Calculated properties

rock-salt TiC (Fm-3m, No. 225), palladium-for-titanium substitution (Pd_Ti), 1/16 substitution; r2SCAN meta-GGA; substitution energy E_sub 5.1 eV
SrZrO3 (Pnma), In substituting for Zr, 1 in 8; r²SCAN+D3(BJ); substitution energy E_sub 8.0 eV
PoSbI (C2/m, No. 12), selenium-for-iodine substitution (Se_I), 1/12 substitution; rVV10; substitution energy E_sub 1.3 eV
HfTi4NbN6 (Pm, No. 6), zirconium-for-titanium substitution (Zr_Ti) (site 4 of 4), 1/8 substitution; DFT (PBEsol); substitution energy E_sub 0.2 eV
WRh3 (P63/mmc, No. 194), zinc-for-rhodium substitution (Zn_Rh), 1/18 substitution; BLYP (remark: doubtful: it includes the strain energy of another functional's geometry); substitution energy E_sub 0.0 eV
Ag3NO3Se (R3c, No. 161), bromine-for-selenium substitution (Br_Se), 1/4 substitution; HSE06 hybrid DFT (remark: doubtful: it includes the strain energy of another functional's geometry); substitution energy E_sub 6.4 eV
ordered Hf0.25Zr0.25Ti0.5N (P4mm, No. 99), niobium-for-titanium substitution (Nb_Ti) (site 2 of 2), 1/8 substitution; TM (remark: doubtful: it includes the strain energy of another functional's geometry); substitution energy E_sub 1.2 eV
NiO (R-3m, No. 166), calcium-for-nickel substitution (Ca_Ni), 1/14 substitution; HSE06 hybrid DFT (remark: doubtful: it includes the strain energy of another functional's geometry); substitution energy E_sub -2.5 eV
BaPtAuAs2 (Cmme, No. 67), strontium-for-barium substitution (Sr_Ba), 1/6 substitution; r2SCAN meta-GGA; substitution energy E_sub 0.2 eV
M'-type YTaO4, ruthenium-for-tantalum substitution (Ru_Ta), 1/4 substitution; r²SCAN+D3(BJ)-ATM (remark: doubtful: it includes the strain energy of another functional's geometry); substitution energy E_sub 7.9 eV
orthorhombic InS, platinum-for-indium substitution (Pt_In), 1/16 substitution; HSE06 hybrid DFT (remark: doubtful: it includes the strain energy of another functional's geometry); substitution energy E_sub 2.7 eV
ScHf3Al8 (P3m1, No. 156), lead-for-aluminum substitution (Pb_Al) (site 3 of 4), 1/24 substitution; HSE06 hybrid DFT; substitution energy E_sub 1.9 eV
NbSe2 (P63/mmc, No. 194), sulfur-for-selenium substitution (S_Se) (site 2 of 2), 1/32 substitution; DFT-LDA (remark: doubtful: it includes the strain energy of another functional's geometry); substitution energy E_sub -0.7 eV
Mo2S3Te (Pmm2), In substituting for Mo (site 4 of 4), 1 in 8; vdW-DF-C09 (remark: doubtful: it includes the strain energy of another functional's geometry); substitution energy E_sub 4.7 eV
stannite Cu2CdSiTe4 (I-42m, No. 121), beryllium-for-copper substitution (Be_Cu), 1/8 substitution; DFT (PBEsol); substitution energy E_sub 0.5 eV
layered LiNbO2, rhenium-for-lithium substitution (Re_Li), 1/8 substitution; r2SCAN meta-GGA; substitution energy E_sub 9.3 eV
Cu4Sn3Bi (Pmm2, No. 25), antimony-for-bismuth substitution (Sb_Bi), 1/4 substitution; MACE-MPA-0 (machine-learned potential); substitution energy E_sub -0.3 eV
Ta4CuGa (I422, No. 97), cobalt-for-copper substitution (Co_Cu), 1/4 substitution; DFT (PBEsol); substitution energy E_sub -0.6 eV
Pd3Au2In3 (P63/mcm), Ag substituting for Au, 1 in 8; PET-OMAD-S (machine-learned potential); substitution energy E_sub 0.1 eV
Ga2Se3 (I41md, No. 109), bismuth-for-selenium substitution (Bi_Se) (3-fold site), 1/24 substitution; PBEsol+D3 (remark: doubtful: it includes the strain energy of another functional's geometry); substitution energy E_sub 2.0 eV
pyrite-type GeN2, beryllium-for-germanium substitution (Be_Ge), 1/16 substitution; r²SCAN+D3(BJ); substitution energy E_sub 0.7 eV
LuTlS2 (R-3m), Cd substituting for Tl, 1 in 7; PET-OMat-S (machine-learned potential); substitution energy E_sub 1.2 eV
V3Pd2 (I4/mmm, No. 139), tantalum-for-vanadium substitution (Ta_V) (13-fold site), 1/15 substitution; r2SCAN meta-GGA; substitution energy E_sub 0.0 eV
ordered In0.375Ga0.125Al0.5P (P3m1, No. 156), silicon-for-gallium substitution (Si_Ga), 1/4 substitution; r²SCAN+D3(BJ); substitution energy E_sub 1.5 eV
ordered Sn0.5Ge0.5S0.25Se1.75 (Pm, No. 6), aluminum-for-germanium substitution (Al_Ge) (next to 2 S and 4 Se), 1/4 substitution; SevenNet-l3i5+D3(BJ) (machine-learned potential); substitution energy E_sub -1.5 eV
TaRhNiZn (I-4m2, No. 119), titanium-for-tantalum substitution (Ti_Ta), 1/8 substitution; SOGGA (remark: doubtful: it includes the strain energy of another functional's geometry); substitution energy E_sub -0.8 eV
Sr4Ga3Ge (Pmm2, No. 25), lanthanum-for-strontium substitution (La_Sr) (next to 5 Ga and 2 Ge), 1/16 substitution; r²SCAN+SOC (remark: doubtful: it includes the strain energy of another functional's geometry); substitution energy E_sub -0.3 eV
In5NAs4 (Imm2, No. 44), mercury-for-indium substitution (Hg_In) (next to 2 N), 1/15 substitution; BEEF-vdW (remark: doubtful: it includes the strain energy of another functional's geometry); substitution energy E_sub 1.4 eV
TlCuHfSe3 (Cmcm), Mg substituting for Cu, 1 in 6; MACE-MPA-0 (machine-learned potential); substitution energy E_sub -1.3 eV
Zn2BiVO6 (P-1, No. 2), phosphorus-for-oxygen substitution (P_O) (site 1 of 6), 1/24 substitution; HSE06 hybrid DFT; substitution energy E_sub 5.8 eV
HfMn (Fd-3m, No. 227), yttrium-for-hafnium substitution (Y_Hf), 1/12 substitution; r²SCAN+rVV10 (remark: doubtful: it includes the strain energy of another functional's geometry); substitution energy E_sub -0.5 eV
Fe2AlB2 (Cmmm), Mn substituting for Fe, 1 in 10; TM (remark: doubtful: it includes the strain energy of another functional's geometry); substitution energy E_sub -0.1 eV